Calculated properties

lithium peroxide in C2/m, substitutional magnesium impurity at the lithium site (Mg_{Li}), 1 in 24 by r²SCAN+rVV10 -> net spin moment of the cell 1 μB, largest spin moment on one atom 0.470 μB